Calculated properties

Q: What does PBEsol ΔSCF on r²SCAN geometries give for a pair made of Al replacing Ga and an O self-interstitial in InGaZnO4 in P2/m, #10 (Ga and Zn ordered in rows, charge -2, atom: Al with 5 O at 1.74 to 2.12 Å, part of the defect) (remark: such values missed their lab check, which had only other elements)?
A: The core-level Al 2p binding-energy shift (relative to Al on Ga's site at charge 0) is -0.95 eV.

Q: What does HSE06 give for S-for-Ge substitution in suspended single-layer GeS with puckered (phosphorene-like) structure (remark: an unsure charge correction; a charge is only barely stable; such values missed their lab check)?
A: The transition level above valence band (+2/+1) is 0.10 eV, the transition level below conduction band (+2/+1) is 2.36 eV and the transition level relative to the vacuum level (+2/+1) is -5.49 eV.

Task: estimate the PBE0-D3(BJ)/SMD//B3LYP-D4 result for Si-O scission by HF(aq) in Si(OH)3-OHf(OH)3 (Hf silicate cluster) (associative alternative to the lowest reaction path identified, at 1 M etchant with 3 more explicit waters) (remark: this method missed its lab check; the metal has fewer neighbors than in many solids, so may react far more easily than its film; the metal may hold too few waters; forms with a further bridge, which can be much lower, were left out).
Answer: Gibbs energy barrier at 25 °C (largest rise from the reactants or any minimum reached first) 70.5 kJ/mol

Task: estimate the HSE06 result for Sn on In's site with added H near the interface of amorphous HfO2 on amorphous In2O3 (3.0 Å into the amorphous In2O3 from interface 1) (remark: one site in one model; includes a wider rearrangement of the stack; not checked against measurements).
Answer: binding energy (positive if bound) relative to interstitial H 4.9 Å into the amorphous In2O3 (Fermi level at the VBM of amorphous In2O3) -0.32 eV and binding energy (positive if bound) relative to interstitial H 4.9 Å into the amorphous In2O3 (Fermi level at mid-gap of amorphous In2O3) -0.32 eV

Task: estimate the LAK + Boltzmann transport with a constant mean free path result for antiperovskite Sc3AlC in Pm-3m, #221 (r2SCAN-optimized geometry) (remark: the same calculation in r2SCAN missed its lab check).
Answer: ordinary weak-field Hall coefficient at 295 K (negative if electron-like) -94.7 ×10⁻¹⁰ m³/C

Q: What does r²SCAN+rVV10 give for a free-standing Hf0.5Zr0.5O2 slab (parent phase: monoclinic P21/c, orientation: (001), cation layers: 6) (Hf/Zr alternating plane by plane, after adsorption of 2 H2O per side per 27 Å² cell) (remark: not checked against measurements; sensitive to the arrangement of H)?
A: The mean bond length of H2O bound to 1 cation (at the face with the higher vacuum level) is 2.37 Å and the mean Bader charge of H2O bound to 1 cation (at the face with the higher vacuum level) is 0.02 e.

Task: estimate the HISS result for Hg on Si's site in 4H-SiC in P63mc (on the hexagonal site of Si, net spin 1 μB at charge -1 and 0 μB at charge -2) (remark: such values missed their lab check).
Answer: vertical emission energy if radiative (electron capture at charge -1) 1.51 eV, vertical photoionization energy (electron release from charge -2) 2.20 eV, vertical emission energy if radiative (hole capture at charge -2) 1.48 eV and vertical photoionization energy (hole release from charge -1) 2.17 eV

Q: What does ωB97M-V/SMD//B3LYP-D4 give for the aqueous oxidation of the Si-Si bond of Si(OSiH3)(SiH3)(OH)-SiH3 (a cluster model of silicon with oxygen) by H2O2 (3 additional explicit water molecules, 1 M etchant, stepwise oxidation) (remark: this method missed its lab check; the change with temperature is unreliable)?
A: The Gibbs energy barrier at 80 °C (largest rise from the reactants or any minimum reached first) is 107.3 kJ/mol and the log10 of the Eyring rate per bond in s⁻¹ (80 °C, 1 mol/L of etchant) is -3.0.